Calculated properties

Cu4Ge2TeSSe4 (space group No. 8) (-3% biaxial strain in the (010) plane) was studied in vdW-DF-cx (remark: doubtful: the gap is so narrow that the bands may be crossed or inverted), where its theoretical band gap equals 0.0 eV.